Within DFT-PBEsol, lanthanum lutetium oxide (LaLuO3) [P3m1, No. 156] (uniaxially strained by -1.5% along [11-20]) is found to have an energy relative to the unstrained cell of 0.210 meV/atom and a uniaxial stress, positive in tension of -0.307 GPa. Within DFT (r2SCAN), strontium calcium oxide (Sr5CaO6) [C2/m, No. 12] (-3% equibiaxial strain in (010)) is found to have an energy relative to the unstrained cell of 20.22 meV/atom and a mean in-plane stress, positive in tension of -6.516 GPa. Within hybrid DFT (HSE06), niobium molybdenum chromium carbide (NbMoCr3C2) [Cm, No. 8] (uniaxially strained by +2% along [001]) is found to have an energy relative to the unstrained cell of 2.838 meV/atom and a uniaxial stress, positive in tension of 4.419 GPa. Within DFT (r2SCAN), dolomite-type MgCdC2O6 [R-3] (-4.5% uniaxial strain along [11-20]) is found to have an energy relative to the unstrained cell of 11.85 meV/atom and a uniaxial stress, positive in tension of -7.934 GPa. Within DFT (r2SCAN), ruthenium cobalt nickel silicide (Ru2CoNiSi4) [Cmmm, No. 65] (+1.5% equibiaxial strain in (010)) is found to have an energy relative to the unstrained cell of 3.795 meV/atom and a mean in-plane stress, positive in tension of 3.531 GPa. scandium chromium aluminum oxide (ScCr2AlO6) [R3, No. 146] (uniaxially strained by +1.6% along [0001]) was studied in CHGNet 0.3.0 (machine-learned potential), where its energy relative to the unstrained cell equals 1.241 meV/atom and its uniaxial stress, positive in tension equals 2.513 GPa. intermetallic La4PdAg3 [Pmm2, No. 25] (+1.5% equibiaxial strain in (001)) was studied in SevenNet-l3i5 (machine-learned potential), where its energy relative to the unstrained cell equals 1.664 meV/atom and its mean in-plane stress, positive in tension equals 0.628 GPa. Bi2CN2O2 [P-3m1, No. 164] (+2.4% equibiaxial strain in (10-10)) was studied in DFT-PBEsol, where its energy relative to the unstrained cell equals 7.708 meV/atom and its mean in-plane stress, positive in tension equals 3.418 GPa. Within DFT (r2SCAN), CrMn3Ni2 [Amm2] (+2.4% biaxial strain in the (001) plane) (remark: doubtful: two programs disagree under PBEsol) is found to have an energy relative to the unstrained cell of 16.43 meV/atom. Within BEEF-vdW, copper hafnium telluride (Cu2HfTe3) [C2/m, No. 12] (uniaxial [100] strain of -3.6%, laterally clamped) is found to have an energy relative to the unstrained cell of 9.396 meV/atom and a uniaxial stress, positive in tension of -3.297 GPa. Within MACE-MPA-0 (machine-learned potential), zirconium nickel silicide (ZrNi2Si2) [I4/mmm, No. 139] (-2% equibiaxial strain in (100)) is found to have an energy relative to the unstrained cell of 10.57 meV/atom and a mean in-plane stress, positive in tension of -6.447 GPa. AuCu [Pm-3m] (-2.4% biaxial strain in the (001) plane) was studied in EAM (force field), where its energy relative to the unstrained cell equals -0.770 meV/atom and its mean in-plane stress, positive in tension equals 0.709 GPa. Within DFT-PBEsol, Ge6S3Se2Te [Cm, No. 8] (+2.4% biaxial (001) strain at constant perpendicular cell length) is found to have an energy relative to the unstrained cell of 9.718 meV/atom and a mean in-plane stress, positive in tension of 2.999 GPa. intermetallic TiNi5Cu2 [I4/mmm, No. 139] (+0.8% equibiaxial strain in (001)) was studied in EAM (force field), where its energy relative to the unstrained cell equals 0.726 meV/atom and its mean in-plane stress, positive in tension equals 1.198 GPa. chromium tin oxide (CrSn2O6) [P42/mnm, No. 136] (uniaxially strained by -2.4% along [110]) was studied in MACE-MPA-0 (machine-learned potential), where its energy relative to the unstrained cell equals 5.800 meV/atom and its uniaxial stress, positive in tension equals -7.066 GPa. SnHg3S4 [P-43m] (+1% biaxial strain in the (001) plane) was studied in DFT (r2SCAN), where its energy relative to the unstrained cell equals 0.497 meV/atom and its mean in-plane stress, positive in tension equals 0.286 GPa.